First-principles data

Within r2SCAN, K2NiF4-type barium orthoplumbate is found to have a formation energy of -2.22 eV per atom. orthorhombic Cs2CaBr4 (Pbam) was studied in r2SCAN+rVV10, where its formation energy equals -2.16 eV per atom.